DFT results

GGA-PBE run on MnP-type PdGe, (001) face, 6.3 Å thin film finished: mean distance to the nearest neighbour = 2.511 Å, distance between the film's outermost nuclei = 5.154 Å, shortest distance between two atoms = 2.508 Å
GGA-PBEsol run on monoclinic Sb4 Se3 Te3 (C2/m), (010) face, 4.1 Å thin film finished: mean distance to the nearest neighbour = 2.641 Å, distance between the film's outermost nuclei = 3.990 Å, shortest distance between two atoms = 2.545 Å
GGA-PBEsol run on trigonal C1 Ge2 Si3 (P3m1), (11-20) face, 5.4 Å thin film finished: mean distance to the nearest neighbour = 2.156 Å, distance between the film's outermost nuclei = 4.746 Å, shortest distance between two atoms = 1.824 Å
PBE+D3(BJ) run on rhombohedral Bi2Se3, isolated sheet, number of layers: 3 finished: mean distance to the nearest neighbour = 2.901 Å, height between the outermost atoms = 26.03 Å, mean spacing of the layers = 9.510 Å
r2SCAN meta-GGA run on tetragonal C2 Mg1 (I4/mmm), (001) face, 16.9 Å thin film finished: mean distance to the nearest neighbour = 1.565 Å, distance between the film's outermost nuclei = 15.33 Å, shortest distance between two atoms = 1.252 Å
r2SCAN meta-GGA run on orthorhombic Al4 Ga1 Sb5 (Imm2), (100) face, 4.3 Å thin film finished: mean distance to the nearest neighbour = 2.607 Å, distance between the film's outermost nuclei = 2.724 Å, shortest distance between two atoms = 2.596 Å
GGA-PBEsol run on PtNiGeSi (Pmm2), (110) surface, 7.1 Å film finished: mean distance to the nearest neighbour = 2.366 Å, distance between the film's outermost nuclei = 4.997 Å, shortest distance between two atoms = 2.287 Å
GGA-PBE run on CsNa2BO3 (Pmmn), (100) surface, 14.7 Å film finished: mean distance to the nearest neighbour = 1.897 Å, distance between the film's outermost nuclei = 13.61 Å, shortest distance between two atoms = 1.378 Å
GGA-PBEsol run on monoclinic Cu2 S3 Sn1 (Cc), (010) face, 11.4 Å thin film finished: mean distance to the nearest neighbour = 2.283 Å, distance between the film's outermost nuclei = 9.886 Å, shortest distance between two atoms = 2.200 Å
GGA-PBEsol run on SnS (Pnma), (010) surface, 6.0 Å film finished: mean distance to the nearest neighbour = 2.502 Å, distance between the film's outermost nuclei = 3.701 Å, shortest distance between two atoms = 2.431 Å
r2SCAN meta-GGA run on CoPtGeSi (Pmn21), (100) surface, 3.5 Å film finished: mean distance to the nearest neighbour = 2.310 Å, distance between the film's outermost nuclei = 2.869 Å, shortest distance between two atoms = 2.257 Å
GGA-PBE run on tetragonal N2 Sc1 Y1 (P4/mmm), (110) face, 16.6 Å thin film finished: mean distance to the nearest neighbour = 2.294 Å, distance between the film's outermost nuclei = 14.29 Å, shortest distance between two atoms = 2.149 Å
GGA-PBEsol run on MoSiC2 (P63mc), (10-10) surface, 10.7 Å film finished: mean distance to the nearest neighbour = 1.895 Å, distance between the film's outermost nuclei = 9.653 Å, shortest distance between two atoms = 1.802 Å
GGA-PBEsol run on Y2HfSiO7 (Cm), (010) surface, 9.2 Å film finished: mean distance to the nearest neighbour = 1.849 Å, distance between the film's outermost nuclei = 8.157 Å, shortest distance between two atoms = 1.621 Å
GGA-PBE run on tetragonal C4 Nb1 Ta3 (P4/mmm), (110) face, 11.2 Å thin film finished: mean distance to the nearest neighbour = 2.181 Å, distance between the film's outermost nuclei = 9.167 Å, shortest distance between two atoms = 2.105 Å
GGA-PBEsol run on ZrTiO4 (P2/c), (001) surface, 7.6 Å film finished: mean distance to the nearest neighbour = 1.927 Å, distance between the film's outermost nuclei = 6.080 Å, shortest distance between two atoms = 1.800 Å